First-principles data

Formula  Space group  Case  Theory  Remark  Result
SiH3CH3* → SiH2CH3* + H* on Br-precovered, Si-terminated tetragonal MoSi2(112) (6.5 Br/nm²)  -  1.24 nm² cell  optB88-vdW//rev-vdW-DF2  not checked against measurements; the surface itself rearranges; the layer rearranges into a higher form than its reference, and a lower one may exist; the layer has a lower arrangement that the search missed  reaction energy at infinite separation of the adsorbed species 0.06 eV
aqueous [Bi(NH2OH)(OH)(H2O)6]²⁺  -  distorted dodecahedral, singlet, ligand bound by 1 amine N, protonated at O on N; ligand, in any protonation state: hydroxylamine  B3LYP-D4/C-PCM with no outer waters  -  Bi–N_amine bond distance 2.467 angstrom; Bi–O distance to the hydroxido ligand 2.197 angstrom; shortest Bi–OH2 bond length 2.485 angstrom; longest Bi–O(H2O) bond 2.893 angstrom
rhombohedral LaAlO3  R-3c  Mg on Al's site  r²SCAN  -  number of unpaired electrons per defect of charge 0 1; number of unpaired electrons per defect of charge -1 0.0
reaction Ru(Me-amd)2(CO)2* → Ru(CH3NC(CH3)NCH2)(Me-amd)(CO)2* + H* on Ru(10-15) precovered with 10.6 B per nm²  -  1.69 nm² cell, Me-amd: N,N'-dimethylacetamidinate  harmonic transition-state theory on rev-vdW-DF2  this method missed its lab check on clean surfaces' barriers; the barrier may be far too high, as the path may not begin at the reactant's lowest pose; the surface itself rearranges; the search may have missed a lower arrangement of the layer; may be too fast, as any rise to the separated fragments isn't counted  log10 of the reactive sticking probability at 300 °C 0.0
[Ce(C6H5O7)(H2O)5]⁺(aq) = [Ce(C6H5O7)(OH)(H2O)4](aq) + H⁺(aq)  -  ligand, in any protonation state: citrate  r²SCAN-D4/SMD//B3LYP-D4 with 12 explicit outer waters  the same calculation in ωB97M-V/SMD missed its lab check; the method's mean absolute error on like measurements is 2.6 log units  pK_a at 25 °C 6.3
one additional F atom incorporated in an amorphous W36Si14N50 matrix  -  in one cell, at the most stable site, with nearby atoms Si 1.64, W 2.22, N 2.58 Å away, without zero-point energy  RPBE on rescaled r²SCAN geometries  not checked against measurements; the glass itself settled at a site, which makes this unsure; a most stable site has a host atom moved to another place, and a lower one may have been missed; a learned potential made the glass  absorption energy per atom at the most stable site relative to F2 gas -3.65 eV
bare (10-10) facet of hexagonal wurtzite ZnO  -  N atom (in C4H10N; bonded to 2 C, and to 2 Zn of the surface) of the adsorbed product of the step SiH2(NEt2)2 → SiH2(NEt2)* + NEt2*, coverage 0.75 per nm²  r²SCAN on r²SCAN+rVV10 geometries  the product may have lower forms  atoms-in-molecules (AIM) charge on N in the ground state -1.19 e; Bader charge of N with the core hole (hole charge included) -1.17 e; Bader electrons gained by the adsorbate upon core-hole creation (overestimates the charge transfer) 0.39
amorphous ternary oxide containing indium and zinc in a mole ratio of 2 to 1  -  In atom (bonded to 6 O at 2.10 to 2.30 Å) (the lower in coupling of 2 such), defect-free, quenched sample 3  r²SCAN  such values missed their lab check, which had only other elements; a learned potential made the glass  ¹¹⁵In quadrupolar coupling constant C_Q 136 MHz; asymmetry parameter of the nuclear quadrupole interaction 0.89
initially bare Ge(100), with buckled dimers (p(2×2)), then modified (added Cl: 9.4 per nm²)  -  recoil ejection of GeCl3 from the surface, kick along the outward normal to the group GeCl3 as a whole, which has 1 Ge-Ge bond to the surface and whose Ge lies 1.39 Å below the highest atom, 1.28 nm² cell at 0 K, one trajectory after a recoil of 2.729 eV  r²SCAN molecular dynamics  may be off, as the trajectory didn't conserve energy well  maximum attractive force on the departing GeCl3 1.54 eV/Å; Δz(GeCl3) at peak force 0.820 angstrom; outgoing polar angle θ_out of GeCl3 at the point of escape 37 °; in-plane translational energy of GeCl3 on leaving the surface 0.04 eV; E_kin (rot. + vib.) of the outgoing GeCl3 as it escapes the surface 0.02 eV; kinetic energy of the substrate when the GeCl3 group clears the surface 0.18 eV
Cl diffusing outward at the Cu(111) surface  -  2.0 Cl atoms/nm², from its most stable site 2.15 to 4.3 Å deep to that on the surface  r²SCAN+rVV10 on rescaled rev-vdW-DF2 geometries  not checked against measurements; a whole plane shifted sideways, so it may depend on the slab's size; metastable, as a structure with a displaced host atom lies lower; the saddle leads to a state with a displaced host atom; not the effective barrier, as the route passes a lower minimum that would trap the atom  transition-state energy relative to the initial state, excluding zero-point energy 0.02 eV
step RuO4* → RuO3* + O* on I-precovered CsCl-type RuSi(110) (Ru/Si termination, 4.1 I nm⁻²)  -  0.97 nm² cell  harmonic transition-state theory on optB88-vdW//rev-vdW-DF2  the same calculation in rev-vdW-DF2 missed its lab check on clean surfaces' barriers; the surface itself rearranges; the layer rearranges into a higher form than its reference, and a lower one may exist; an earlier saddle may be higher; may be too fast, as any rise to the separated fragments isn't counted  log₁₀ of the forward rate constant kf (s⁻¹) at 200 °C 13.0; log₁₀ of the forward rate constant kf (s⁻¹) at 300 °C 13.1; log₁₀ of the forward rate constant kf (s⁻¹) at 400 °C 13.1; log10 of the reactive sticking probability at 300 °C, assuming no blocking by the layer 0.0
m-hafnium(IV) oxide  -  H at an interstitial site adjacent to Ta incorporated on the Hf sublattice, net spin 0 μB at charge +2 and 1 μB at charge +1, in a metastable form at charge +1  DD-r²SCAN  one charge is never the lowest (negative U); the pair isn't bound at some charges; from an extrapolated curve; such barriers missed their lab check, and real ones can be far lower  classical activation energy for electron capture at charge +2, from the CC diagram 0.25 eV
gold  Fm-3m, No. 225  Si diffusing by the vacancy mechanism, on Au's site, paired with a vacancy of Au  RPBE on r²SCAN geometries  not checked against measurements  highest transition-state energy among the impurity hops, referenced to the ground-state impurity–vacancy complex 0.06 eV
an O vacancy near the interface of HfO2/SiO2 on Si(001) (model 2)  -  0.3 Å into the amorphous HfO2 from interface 3, the second interface of SiO2 with HfO2, at a site bonded to 3 Hf  r²SCAN  one site in one model; one charge is only metastable; the glass itself may hold the carrier; the defect moves or rebonds away from this site; not converged with the cell's size; a lower structure may be missing; the same calculation in HSE06 missed its lab check  (+2/0) charge transition level above the Si VBM 1.66 eV
fluorinated monoclinic HfO2(-111), with 18.3 F per nm²  -  reaction HfCl2* + F* + HCl(g) → HfCl3* + HF(g) at a top Hf atom (originally bonded to 6 F; already out on the surface, 6.3 Å from its lattice site), in a rebuilt form of the surface, 1.31 nm² cell  HSE06-D3(BJ)//r²SCAN+rVV10  not checked against measurements; the surface has many rebuilt forms, and lower ones may exist; the surface is metastable, as it has a lower form  ΔE_uptake of the ligand 0.14 eV
gaseous SnMe3(SiH3)  -  name: trimethyl(silyl)tin  binary-encounter-Bethe (BEB) theory on G0W0 levels//ωB97X-D3(BJ)  not checked against measurements  total electron-impact ionization cross section Q_ion(70 eV) 19.0 Å²; total electron-impact ionization cross section Q_ion(100 eV) 17.8 Å²; total electron-impact ionization cross section Q_ion(200 eV) 13.4 Å²; total electron-impact ionization cross section Q_ion(500 eV) 7.51 Å²; total electron-impact ionization cross section Q_ion(1000 eV) 4.47 Å²
tantalum aluminum carbide (Ta2AlC)  P63/mmc, No. 194  Ni diffusing by the vacancy mechanism, on Al's site, paired with a vacancy of Al  PBEsol on r²SCAN geometries  the same calculation in r2SCAN missed its lab check; a lower path may be missing  activation energy for diffusion with a frozen-in vacancy concentration 0.81 eV
ZrF3(ads) → ZrF2(ads) + F(ads) on clean Si-terminated ZrSi2(021), axes c < a < b  -  -  RPBE//rev-vdW-DF2  this method puts whole depositions too far uphill  reaction energy at infinite separation of the adsorbed species 0.26 eV
MgO  Fm-3m  Ge on Mg's site, charge +2  r²SCAN + T-matrix  not checked against measurements; the defect's scattering is probably a little low; a charged defect's resonance can depend on the cell's size  lowest frequency of resonant phonon scattering, identified from phase shifts, sharp or broad 11 THz
Ti-doped Si3Ge (P-4m2, 2.08% of Si sites substituted, 7.5×10²⁰ cm⁻³)  -  ordered alloy, periodic array of neutral dopants, site beside 2 Si and 2 Ge, at the undoped r2SCAN lattice, no spin-orbit coupling  TASK on r²SCAN geometries  not checked against measurements  avg. energy of the Ti d level in the CB (vs. VBM) 1.51 eV; lowest energy of the titanium d level in the conduction band, referenced to the top of the valence band 0.96 eV; energy above the valence band edge of the top of the Ti d level in the conduction band 2.64 eV; occupied fraction of the conduction-band titanium d level 0.0 %; projection of the conduction-band Ti d level onto the Ti atom 55 %
gallium mononitride  -  F incorporated on the N sublattice adjacent to B incorporated on the Ga sublattice, charge +1, spin 1/2, about C1 symmetry, nucleus: Ga with 3 N at 1.95 to 1.96 Å, with the most spin  DD-PBE0 on HSE06 geometries  this charge is never the stable one; the isotropic part lacks core polarization  ⁶⁹Ga isotropic hyperfine coupling 2201 MHz; Ga-69 dipolar hyperfine constant A_dip (A∥ = A_iso + 2A_dip) 82.5 MHz
reaction Ir(CH2CHCHCH2)(Cp)* + O* → Ir(Cp)* + CH2CHCHCH2O* on Ir(211) precovered with 7.7 O per nm²  -  1.82 nm² cell  harmonic transition-state theory on r²SCAN+rVV10//rev-vdW-DF2  the same calculation in rev-vdW-DF2 missed its lab check on clean surfaces' barriers; the barrier may be too high, as the path starts above the reactants' lowest state; the barrier may be too low, as DFT didn't follow the whole path; DFT didn't follow the whole path; may be too fast, as any rise to the separated fragments isn't counted  200 °C forward rate constant per site at unit coverages, log10(k/s⁻¹) -7.8; 300 °C forward rate constant per site at unit coverages, log10(k/s⁻¹) -4.0; 400 °C forward rate constant per site at unit coverages, log10(k/s⁻¹) -1.3
bare (111)-oriented nickel surface  -  ordered monolayer of the phosphonic acid C8H19O3P (R-PO(OH)2 → RPO3H* + ½ H2, R = octyl)  r²SCAN+rVV10 on rev-vdW-DF2 geometries  this kind of calculation missed its lab check  coverage Γ of lowest E per molecule (tested at 3.21, 3.85 and 4.81) 4.81 molecules/nm²
As on Si at the coincident-site interface of tetragonal MoSi2 (110) and bcc Ta (110)  -  one solute atom per 1.06 nm², matched at 3:7 surface cells, rotated by 24.7°, Ta strained by 1.4% and -3.1%  RPBE  the same calculation in r2SCAN missed its lab check; an idealized interface, with no sites tried inside the Ta; the conductor would break within itself first  Rice-Wang change in work of separation per solute atom, solute on the Ta fracture surface (negative if embrittling) -1.61 eV
zircon (ZrSiO4)  -  Y incorporated on the Zr sublattice, charge 0, spin 1/2, about C1 symmetry, nucleus: O with 1 Si at 1.66 Å and 2 Zr at 2.22 to 2.29 Å, 2.32 Å from the atom with the most spin  DD-PBE0 on HSE06 geometries  the defect's images may have set the spin's place  isotropic ¹⁷O hyperfine constant A_iso -49.4 MHz; uniaxial hyperfine constant b of the oxygen-17 nucleus (A∥ = a + 2b) -55.1 MHz; net unpaired spin inside the atomic Voronoi polyhedron 0.331 electrons
fluorinated β-phase Ga2O3(010) with 11.6 F per square nanometre  -  reaction Ga* + 3 F* + 3 CF3COOH(g) → Ga vacancy + Ga(CF3COO)3(g) + 3 HF(g) at a top Ga atom (originally bonded to 3 F and 2 O), 1.37 nm² cell  ωB97M-V//r²SCAN+rVV10  r2SCAN+rVV10 missed its lab check on which materials etch; the surface is metastable, as it has a lower form  ΔE_overall per atom removed 4.43 eV
orthorhombic Pbca (antipolar) Hf0.5Zr0.5O2 doped with La at a 6.25% cation-site fraction and O-deficient through 1.56% compensating and 1.56% uncompensated O-site vacancies  -  stress-free, one quasi-random Hf15Zr15La2O62 cell  GGA-PBEsol  not checked against measurements  ΔE vs. Pca2_1 -7.3 meV per formula unit
elemental silicon  -  substitutional Se atom adjacent to a substitutional Au atom, charge +2, spin 1/2, about Cs symmetry, nucleus: Si with 3 Si at 2.32 to 2.38 Å and 1 Au at 2.43 Å, 4.04 Å from the atom with the most spin, mean of 2 alike  HSE06  the isotropic part lacks core polarization  eigenvalue of A(²⁹Si) closest to zero -7.17 MHz; ²⁹Si principal hyperfine coupling constant (intermediate in magnitude) -8.69 MHz; ²⁹Si principal hyperfine coupling constant of largest magnitude -35.9 MHz
encounter complex in the gas-phase protolytic reaction of SiH3N(CH3)2 with CH3C(O)OH yielding SiH3OC(CH3)(O) and HN(CH3)2  -  singlet  r²SCAN-D4//ωB97X-D3(BJ)  not checked against measurements  enthalpy relative to the separated reactants at 298 K -40.6 kJ mol⁻¹
the fourth transition state in the aqueous cleavage of the Si-N bond of SiF3-N(CH3)SiH3 (a cluster model of SiCN) by water (helped by H3PO4)  -  3 further explicit waters, etchant at 1 mol/L, associative path; at this point: Si-O breaks and H transfer  ωB97M-V/SMD//B3LYP-D4  -  WBI of the Si–N bond to the leaving group 0.46; q_IAO(central Si) 1.97 e; IAO charge on the leaving N -0.78 e
In-Ga-Zn oxide (amorphous, 5:1:6 metal atomic ratio)  -  In atom (with a share of the trapped electrons; neighbours O at 2.05, 2.18 and 2.18 Å; nearest metal In at 2.89 Å; 1.56 Å from the defect) at an O vacancy (charge 0; the missing O was bonded to 2 In and 2 Zn; nearest metals In at 1.6 Å, In at 1.9 Å, Zn at 2.3 Å, Zn at 2.7 Å and Zn at 2.9 Å)  r²SCAN ΔSCF  not checked against measurements; a learned potential made the glass  In 3d core-level binding energy shift relative to the In average in the defect-free film -0.63 eV
O diffusion along the coincidence interface of Ir(111) with Al-terminated α-Al2O3(0001)  -  matched at 3:1 surface cells, rotated by 30°, Al2O3 strained by -1.1% and -1.1%  r²SCAN  this method missed its lab check; an idealized interface; the cell's two interfaces act on each other across the thin layer  E(substitutional O) − E(most stable O state there) 0.23 eV; energy difference between interstitial O and the most stable state of O there 0.00 eV